Computed values

Within PW91, AlInSe3 [R-3c] (remark: doubtful: it includes the strain energy of another functional's geometry) is found to have a formation enthalpy of -0.54 eV/atom. A sheet of ReMoO6 was studied in GGA-PBEsol (remark: doubtful: it includes the strain energy of another functional's geometry), where its formation enthalpy equals -1.76 eV/atom. Within r²SCAN, GaInNAs [P3m1] is found to have a formation enthalpy of 0.11 eV/atom. Mo3ZrSi8 [C222] was studied in SevenNet-l3i5 (machine-learned potential), where its formation enthalpy equals -0.48 eV/atom. Co2PtMn [P4mm] was studied in GGA-PBE, where its formation enthalpy equals -0.04 eV/atom. Within MACE-MPA-0 (machine-learned potential), Pt3CdO6 [Cmmm] is found to have a formation enthalpy of -0.81 eV/atom. Cs2NaF3 [P-3m1] was studied in GGA-PBEsol, where its formation enthalpy equals -2.60 eV/atom. BiSbTe4 [C2/m] was studied in GGA-PBEsol, where its formation enthalpy equals -0.06 eV/atom. Within LDA, Ga2In3Sb3As2 [Imm2] is found to have a formation enthalpy of -0.13 eV/atom. ordered Ta0.8Nb0.2C [I4/mmm] was studied in LDA (remark: doubtful: it includes the strain energy of another functional's geometry), where its formation enthalpy equals -0.66 eV/atom. Within GGA-PBEsol, GaIn2Cu3Se6 [P-4m2] is found to have a formation enthalpy of -0.42 eV/atom. Within r²SCAN, Ti2NbO6 [C222] (remark: doubtful: it includes the strain energy of another functional's geometry) is found to have a formation enthalpy of -2.90 eV/atom. Within GGA-PBEsol, CuCo2Hf [P3m1] is found to have a formation enthalpy of 0.30 eV/atom. Within GGA-PBE, YSc2In3N6 [Cm] is found to have a formation enthalpy of -0.71 eV/atom. Pd4MnMgLi2 [R-3m] was studied in PET-OMat-S (machine-learned potential), where its formation enthalpy equals -0.50 eV/atom. Within GGA-PBEsol, ZnHg2STe2 [P3m1] is found to have a formation enthalpy of -0.25 eV/atom.